First-principles data

* model native oxide of W: a-WO3, 4.1 OH nm⁻², (cyclopentadienyl)trimethoxohafnium adsorbed, slab cell with a surface area of 1.46 nm²: transition-state theory on ωB97M-V//r2SCAN+rVV10 (remark: not checked against measurements; a structure isn't fully relaxed; one patch of a glass that a learned potential made; the adsorbed molecule has a nearly broken bond) Arrhenius activation energy of molecular desorption at 250 °C 1.85 eV, log10[k_des,mol (s⁻¹)] at 150 °C 0.7, log10[k_des,mol (s⁻¹)] at 250 °C 5.0, log10[k_des,mol (s⁻¹)] at 350 °C 7.8, log10[k_des,mol (s⁻¹)] at 450 °C 9.9